DFT results

r2SCAN gives a C dangling bond (backed by three Si, a C adatom over a second-layer C) near the interface of SiO2 on the polar faces of 4H-SiC (0.5 Å into the amorphous SiO2 from interface 1, the Si face, (0001), of 4H-SiC against SiO2, total charge 0, reaction: among the atoms of C• + H2O, a step that breaks Si-C and O-H and forms C-H) (remark: one path at one site in one model; a more direct path may be much lower; the start is hardly a minimum; only H's modes are counted, with one too many at the saddle; not checked against measurements) a ΔZPE of the forward barrier for H of -0.006 eV, a zero-point vibrational energy (ZPVE) correction to the forward barrier height, deuterium case of -0.004 eV, a ZPE(transition state) − ZPE(final state) for hydrogen of 0.036 eV, a ΔE_ZPE,rev (D) of 0.026 eV, a ZPE correction to ΔE_rxn with ordinary hydrogen (protium) of -0.042 eV and a ZPE correction to the reaction energy (D) of -0.030 eV.